{"formula": "beta-Si₃N₄", "case": "oxygen–boron defect pair (ON–BSi)", "xc": "HSE06", "transition level above valence band (0/-2) [eV]": 5.09, "transition level below conduction band (0/-2) [eV]": 0.69}
{"formula": "CuKS", "sg": "Pnma", "case": "manganese at the copper position (MnCu)", "xc": "HSE06", "transition level above valence band (+1/0) [eV]": 1.26, "transition level below conduction band (+1/0) [eV]": 1.68}
{"formula": "ordered Hf₀.₅Zr₀.₅O₂", "sg": "Pc", "case": "lanthanum–lanthanum defect pair (LaZr–LaHf), atomically ordered alloy", "xc": "HSE06", "remark": "the host may rearrange around La_Hf–La_Zr(+1)", "transition level above valence band (+1/0) [eV]": 0.64, "transition level below conduction band (+1/0) [eV]": 4.94}
{"formula": "C₈H₇KO₂S", "sg": "P2₁/c", "case": "oxygen vacancy (VO)", "xc": "DD-RSH-CAM", "transition level above valence band (+2/+1) [eV]": 1.25, "transition level below conduction band (+2/+1) [eV]": 4.80, "transition level above valence band (+1/0) [eV]": 2.88, "transition level below conduction band (+1/0) [eV]": 3.17, "transition level above valence band (0/-1) [eV]": 4.69, "transition level below conduction band (0/-1) [eV]": 1.36}